ordered MgGe0.5Sn1.5O3 [Cm], fixed Mg2CdSn3O6 cell by PBEsol → hole effective mass (harmonic mean over directions) 2.586 m_0